Computed values

Crystal & System & Method & Remark & Core-level O 1s binding-energy shift (relative to its element's mean in the defect-free film) [eV] \\
\hline
amorphous InGaZnO4 of low density (4.75 g/cm³) & O atom (neighbours Zn at 1.85 Å (which has 3 O), Ga at 1.89 Å (4 O), In at 2.12 Å (3 O); 2.71 Å from the defect) at an O vacancy holding one H (charge +1; as H on metal; the missing O was bonded to 2 In and 1 Zn; nearest metals In at 2.1 Å, Zn at 2.5 Å, In at 2.6 Å, Zn at 2.9 Å and Zn at 3.7 Å) & LAK ΔSCF on r2SCAN geometries & not checked against measurements; a learned potential made the glass; without the cell's charged background, about 0.2 eV higher per unit of positive charge & 0.40 \\